{"compound": "4H-silicon carbide", "system": "defect pair of F incorporated on the C sublattice and vanadium incorporated on the Si sublattice, 4H polytype, charge -1, spin 3/2, on the hexagonal site of Si and the quasi-cubic site of C, about Cs symmetry, nucleus: Si with 3 C at 1.86 to 1.93 Å, 2.77 Å from the atom with the most spin, mean of 2 alike", "method": "r2SCAN on HSE06 geometries", "remark": "the isotropic part lacks core polarization", "Si-29 contact hyperfine constant [MHz]": -45.8, "axial spin-dipolar term b of the ²⁹Si A-tensor (A∥ = a_iso + 2b) [MHz]": -6.66}